First-principles data

Formula	Case	Functional	Remark	Harmonic vibrational wavenumber ν̃ [1/cm]	Harmonic freq. (deuterated, H → D) [1/cm]
α-cristobalite SiO2(101) with 4.9 single silanols per nm²	band of the bend of CH bonded to two O (the lower in wavenumber of 2 such; one mode per cell) at the reacting site after the step O-Ru(C5H5)* + HCOOH → O-Ru(O2CH)* + CpH (earlier: RuCp2 binds at O-H and loses Cp as CpH), 1.6 nm² cell	r2SCAN+rVV10	such values missed their lab check in r2SCAN+rVV10; the product may have lower forms	997	850